Calculated properties

compound, case, theory, remark, result
magnesium monoxide, "Ga at the Mg position, lowest-energy structure taken separately for each charge", r²SCAN, not checked against measurements, "relaxation volume of the defect with charge -1, electron chemical potential at the VBM 14.3 Å^3; relaxation volume for q = -1, EF at the CBM 4.5 Å^3; ∂E^f/∂ε_biax, (001) plane, tensile ε > 0, q = -1, EF = VBM -207 meV/%; ∂E_form/∂ε for [110] uniaxial loading with free lateral relaxation, tensile strain positive, charge -1, Fermi energy at the VBM -98 meV/%"
interstitial H in amorphous Ga-Zn oxide (Ga:Zn = 2:1), "Fermi level at the conduction band minimum, against ½H2", r²SCAN, a learned potential made the glass; not checked against measurements, "standard deviation over samples of the formation energy at the most stable site, charge +1 0.16 eV; sample-to-sample standard deviation of the defect formation energy at the lowest-energy site (q = -1, only hydride configurations counted at q = -1) 0.32 eV"